1. D019 WCo3 (P63/mmc), Au substituting for Co, 1 in 18: r2SCAN near-Fermi-level density of states (DOS, window half-width ≈ 0.4 eV) 0.611 states/eV per atom, spin polarization near the Fermi level -0.34 %, total magnetic moment per cell 11.15 Bohr magnetons, maximum site-projected spin moment 1.040 Bohr magnetons
2. Ti5In6 (#71): r2SCAN+D3(BJ) near-Fermi-level density of states (DOS, window half-width ≈ 0.4 eV) 0.728 states/eV per atom
3. Ga3BiSb2Se6Te3 (P31m): r2SCAN+D3(BJ) near-Fermi-level density of states (DOS, window half-width ≈ 0.4 eV) 0.117 states/eV per atom, ΔH_mix relative to GaSbSe2Te (P3m1) and GaBiSe2Te (P3m1) -0.332 meV per atom
4. Ba2MgZn3Al4 (#115), neutral Ba vacancy defect (VBa), 30-site supercell: HISS near-Fermi-level density of states (DOS, window half-width ≈ 0.4 eV) 0.436 states/eV per atom
5. CrRh8 (#139), neutral Cr antisite on the Rh site (CrRh) (next to 2 Cr and 10 Rh), 27-site supercell: vdW-DF-cx near-Fermi-level density of states (DOS, window half-width ≈ 0.4 eV) 1.125 states/eV per atom, spin polarization near the Fermi level 5.59 %, total magnetic moment per cell 1.872 Bohr magnetons, maximum site-projected spin moment 1.377 Bohr magnetons
6. Ta3NbC2N2 (#156), neutral N vacancy defect (VN) (next to 1 Nb and 3 Ta), 32-site supercell: PBEsol near-Fermi-level density of states (DOS, window half-width ≈ 0.4 eV) 0.504 states/eV per atom
7. V6AlGe (#200), neutral Ge antisite on the Al site (Ge_Al), 32-site supercell: PBEsol near-Fermi-level density of states (DOS, window half-width ≈ 0.4 eV) 1.357 states/eV per atom, total magnetic moment per cell 0.000 Bohr magnetons, maximum site-projected spin moment 0.000 Bohr magnetons
8. L12 TiRh3, Mo dopant on a Rh site (MoRh), 1/24 substitution: HSE06 near-Fermi-level density of states (DOS, window half-width ≈ 0.4 eV) 0.525 states/eV per atom
9. L12 AuCu3, Hf dopant on a Cu site (HfCu), 1/24 substitution: HSE06 near-Fermi-level density of states (DOS, window half-width ≈ 0.4 eV) 0.257 states/eV per atom
10. Cr3Si-type Nb3Al, Pb dopant on an Al site (PbAl), 1/8 substitution: optB88-vdW near-Fermi-level density of states (DOS, window half-width ≈ 0.4 eV) 1.238 states/eV per atom
11. Nb3VRu4 (#123): LDA near-Fermi-level density of states (DOS, window half-width ≈ 0.4 eV) 0.947 states/eV per atom
12. MoAl5 (#155): HISS near-Fermi-level density of states (DOS, window half-width ≈ 0.4 eV) 0.228 states/eV per atom
13. C15 TiCo2: HSEsol near-Fermi-level density of states (DOS, window half-width ≈ 0.4 eV) 0.906 states/eV per atom
14. HfZrO (#156): PBEsol near-Fermi-level density of states (DOS, window half-width ≈ 0.4 eV) 0.331 states/eV per atom, Voigt–Reuss–Hill shear modulus 100.3 GPa, VRH Young's modulus 254.3 GPa, elastic modulus C11 321.1 GPa, elastic modulus C12 97.99 GPa, elastic modulus C13 122.6 GPa
15. RuRhNi2Al4 (#123): LDA near-Fermi-level density of states (DOS, window half-width ≈ 0.4 eV) 0.446 states/eV per atom
16. LaCoPdSb2 (#67): PBEsol near-Fermi-level density of states (DOS, window half-width ≈ 0.4 eV) 0.510 states/eV per atom
17. TiGaF6 (#148), Sn dopant on a Ti site (SnTi), 1/4 substitution: PBEsol near-Fermi-level density of states (DOS, window half-width ≈ 0.4 eV) 0.362 states/eV per atom, spin polarization near the Fermi level 82.77 %, total magnetic moment per cell 2 Bohr magnetons, maximum site-projected spin moment 0.514 Bohr magnetons
18. Hf2FeIr2CuGa2 (#115): TM near-Fermi-level density of states (DOS, window half-width ≈ 0.4 eV) 0.429 states/eV per atom, spin polarization near the Fermi level 28.90 %, maximum site-projected spin moment 0.439 Bohr magnetons
19. HfRuNiZn (#47): WC near-Fermi-level density of states (DOS, window half-width ≈ 0.4 eV) 0.267 states/eV per atom
20. PtTe (#166), Sn dopant on a Pt site (SnPt), Sn doping level: 12.5%: r2SCAN near-Fermi-level density of states (DOS, window half-width ≈ 0.4 eV) 0.482 states/eV per atom
21. Sc2Ga8Al (P4/mmm): r2SCAN near-Fermi-level density of states (DOS, window half-width ≈ 0.4 eV) 0.334 states/eV per atom
22. In2SnBi2 (#12): PBEsol (remark: doubtful) near-Fermi-level density of states (DOS, window half-width ≈ 0.4 eV) 0.457 states/eV per atom
23. ZrMo3S6Te2 (#156): MS-PBEl near-Fermi-level density of states (DOS, window half-width ≈ 0.4 eV) 0.207 states/eV per atom
24. CoAl (#156): BLYP near-Fermi-level density of states (DOS, window half-width ≈ 0.4 eV) 0.847 states/eV per atom, spin polarization near the Fermi level -32.84 %, maximum site-projected spin moment 1.693 Bohr magnetons